DFT results

Task: estimate the revPBE result for C1 N1 Nb2 [P4/mmm] (remark: doubtful: it includes the strain energy of another functional's geometry).
Answer: configurational energy (P4/nmm ordering taken as zero) -0.050 meV per atom

Q: What does LDA give for Br1 Cl1 Ti1 [Fddd] (remark: doubtful: it includes the strain energy of another functional's geometry)?
A: The configurational energy (P4/nmm ordering taken as zero) is -1.367 meV per atom.

Q: What does MACE-MPA-0 (machine-learned potential) give for SnGeO2 [P4mm] (remark: doubtful: it includes the strain energy of another functional's geometry)?
A: The configurational energy (P4/nmm ordering taken as zero) is 7.473 meV per atom.

Task: estimate the SevenNet-l3i5 (machine-learned potential) result for AuGaTe2 [Cmmm] (P4/mmm order with 67% unlike pairs).
Answer: configurational energy (P4/nmm ordering taken as zero) -9.087 meV per atom

Q: What does PBE+D3 give for ordered AgI₀.₅Br₀.₅ [Imm2]?
A: The configurational energy (P4/nmm ordering taken as zero) is -1.351 meV per atom.

Task: estimate the PBE result for In1 N2 Y1 [P4/mmm].
Answer: configurational energy (P4/nmm ordering taken as zero) 41.38 meV per atom

Q: What does LDA (VWN) give for Ca2TeSe [P4mm] (P4mm order with 33% unlike pairs) (remark: doubtful: it includes the strain energy of another functional's geometry)?
A: The configurational energy (P4/nmm ordering taken as zero) is 5.122 meV per atom.